When a two-dimensional (2D) nanosheet of HfSn2S3Se3 in R3 (3-layer-thick film) is calculated with r2SCAN+D3(BJ) (remark: doubtful), the EA is 5.6 eV.
When a (11-20)-oriented In3Al2P3Sb2 surface in R3m (slab thickness = 4.2 Å) is calculated with AM05, the EA is 3.5 eV.
We ran r2SCAN+rVV10 on the (010) surface plane of strontium scandium copper telluride (SrScCuTe3) in P21/m (slab thickness = 6.3 Å) and found that its EA is 3.8 eV.
We ran optB88-vdW on the (11-20) surface plane of strontium zinc fluoride (SrZn2F6) in P-31m (slab thickness = 5.3 Å) and found that its EA is 3.6 eV.
When the (100) surface plane of lithium chloride (LiCl) in P42/mnm (slab thickness = 13.1 Å) is calculated with LDA, the EA is 2.2 eV.
When the (010) surface of BeZnSe2 in Pmc21 (6.6 Å film) is calculated with TASK, the EA is 2.0 eV.
We ran PBEsol on the (010) surface plane of copper hafnium sulfide (Cu2HfS3) in P21/m (slab thickness = 3.6 Å) and found that its EA is 4.3 eV.
We ran rev-vdW-DF2 on a (11-20)-oriented Ge6SiC surface in R3m (slab thickness = 3.8 Å) and found that its EA is 4.0 eV.
When the (001) surface of BaMgS2 in Pnma (13.8 Å film) is calculated with HISS (remark: doubtful: the cell's symmetry or starting geometry may have kept it from a lower structure), the EA is 3.1 eV.
When the (11-20) surface of Lu2O2Se in P63/mmc (5.6 Å film) is calculated with PBEsol, the EA is 3.0 eV.
When the (010) surface plane of cesium indium bromide (CsInBr3) in P-1 (slab thickness = 22.5 Å) is calculated with TPSS, the EA is 2.9 eV.
We ran r2SCAN on a (11-20)-oriented TlMnSbI6 surface in P312 (slab thickness = 15.0 Å) and found that its EA is 3.9 eV.